Compound; Symmetry; Method; Formation energy [eV per atom]
hexagonal ordered Sc₂CTe₀.₅S₀.₅; P6̄m2, hexagonal; r2SCAN; -1.28